Simulation summary

Formula & Space group & System & Functional & Remark & Result \\
\hline
Pb7CaZr8O24 & Pm-3m, #221 & - & MACE-MPA-0 (machine-learned potential) & - & lowest optical phonon at the zone centre (negative if imaginary) -188.2 cm⁻¹ \\
auricupride (AuCu3) & - & +3% [001] uniaxial strain, lateral dimensions fixed & GGA-PBEsol & - & lowest optical phonon at the zone centre (negative if imaginary) 110.6 cm⁻¹ \\
cubic diamond (carbon) & - & biaxial ε_∥ = +1%, (110) plane & AIREBO (force field) & - & lowest optical phonon at the zone centre (negative if imaginary) 1567 cm⁻¹ \\
Hf4Al3C6 & P63/mmc & - & MACE-MPA-0 (machine-learned potential) & - & lowest optical phonon at the zone centre (negative if imaginary) 31.59 cm⁻¹ \\
MnCo & P-6m2, #187 & - & LDA & - & lowest optical phonon at the zone centre (negative if imaginary) 230.3 cm⁻¹ \\
HfSi6C7 & R3m, #160 & - & SevenNet-0+D3(BJ) (machine-learned potential) & - & lowest optical phonon at the zone centre (negative if imaginary) 49.47 cm⁻¹ \\
AlBN2 & P-4m2 & +1% biaxial strain in the (100) plane & GGA-PBE & - & lowest optical phonon at the zone centre (negative if imaginary) 422.1 cm⁻¹; mean electronic relative permittivity 4.862; long-wavelength refractive index (mean over directions) 2.205 \\
TlBr & - & sheet & PET-MAD-S 1.6 (machine-learned potential) & - & lowest optical phonon at the zone centre (negative if imaginary) 22.85 cm⁻¹ \\
Sn2GeSe6 & - & freestanding sheet, +6% equibiaxial in-plane strain & LDA & - & lowest optical phonon at the zone centre (negative if imaginary) 55.78 cm⁻¹ \\
Au2Pb & Fd-3m & +2% biaxial strain in the (001) plane & EAM (force field) & - & lowest optical phonon at the zone centre (negative if imaginary) 40.22 cm⁻¹ \\
NaSrSn2O6 & Cmmm, #65 & - & MACE-MPA-0 (machine-learned potential) & - & lowest optical phonon at the zone centre (negative if imaginary) -36.96 cm⁻¹ \\
Sc2GeSnO7 & Cm, #8 & - & rigid-ion Morse (force field) & doubtful: it relaxed to a cell whose proportions differ from the given one's by over 8% & lowest optical phonon at the zone centre (negative if imaginary) -71.21 cm⁻¹ \\
TaSbSe5 & Pm & - & MACE-MPA-0 (machine-learned potential) & - & lowest optical phonon at the zone centre (negative if imaginary) -34.59 cm⁻¹ \\
wurtzite indium(III) nitride & - & +1.5% uniaxial deformation along [1-100] & vdW-DF-cx & - & lowest optical phonon at the zone centre (negative if imaginary) 80.89 cm⁻¹ \\
Sn3In2O6 & I4/mmm, #139 & - & SevenNet-l3i5 (machine-learned potential) & doubtful: it relaxed to a cell whose proportions differ from the given one's by over 8% & lowest optical phonon at the zone centre (negative if imaginary) -200.6 cm⁻¹ \\
tantalum mononitride & P63/mmc, #194 & -4.5% (0001) biaxial strain, out-of-plane dimension fixed & GGA-PBEsol & - & lowest optical phonon at the zone centre (negative if imaginary) 167.9 cm⁻¹ \\